Computed values

At the r²SCAN level, Fe13Ga3 (Amm2, #38) (P = 5 GPa) shows a density of states within about 0.4 eV of the Fermi level of 0.510 states/eV per atom, a spin polarisation near the Fermi level of -35.04 % and a largest spin moment on one atom of 2.699 μB.

At the r²SCAN level, alpha-CV2 (uniaxially strained by -2% along [100]) shows a density of states within about 0.4 eV of the Fermi level of 0.563 states/eV per atom, an energy relative to the unstrained cell of 4.685 meV/atom and a uniaxial stress, positive in tension of -7.259 GPa.

At the AM05 level, TaNb2Ni2Al7 (Cm, #8) (P = 8 GPa) shows a density of states within about 0.4 eV of the Fermi level of 0.583 states/eV per atom.

At the PBEsol level, Ca3Au2Zn2Sb4 (P-3m1) shows a density of states within about 0.4 eV of the Fermi level of 0.138 states/eV per atom.

At the MVS level, Ba3Mn2O7 (Imm2, #44) shows a density of states within about 0.4 eV of the Fermi level of 0.249 states/eV per atom, a spin polarisation near the Fermi level of 80.40 % and a largest spin moment on one atom of 2.980 μB.

At the SG4 level, TaV3Pd4 (P-1, #2) shows a density of states within about 0.4 eV of the Fermi level of 0.919 states/eV per atom.

According to LDA, C10H10AgN2S8 (P-1, #2) has a density of states within about 0.4 eV of the Fermi level of 0.168 states/eV per atom.

According to vdW-DF2, Ag2Zn5Al (Pbam, #55) (under biaxial strain of +3% in the (010) plane) has a density of states within about 0.4 eV of the Fermi level of 0.289 states/eV per atom.

At the OFR2 level, RuCrSb2 (Pmc21) (spins up-up-down-down) shows a density of states within about 0.4 eV of the Fermi level of 0.621 states/eV per atom and a largest spin moment on one atom of 2.918 μB.

At the SCAN+rVV10 level, molybdenum(IV) oxide (MoO2) (Pa-3, #205) (lattice parameters set to RuO2 values) shows a density of states within about 0.4 eV of the Fermi level of 0.218 states/eV per atom, a spin polarisation near the Fermi level of 79.21 % and a largest spin moment on one atom of 1.847 μB.

According to rev-vdW-DF2, Ru2NiCuAl2 (P4mm, #99) (P = 20 GPa) has a density of states within about 0.4 eV of the Fermi level of 0.782 states/eV per atom.

According to PBEsol, Mg3Cu2Zn2P4 (P-3m1, #164) (uniaxially strained by -2.4% along [11-20]) has a density of states within about 0.4 eV of the Fermi level of 0.082 states/eV per atom, an energy relative to the unstrained cell of 3.982 meV/atom and a uniaxial stress, positive in tension of -3.155 GPa.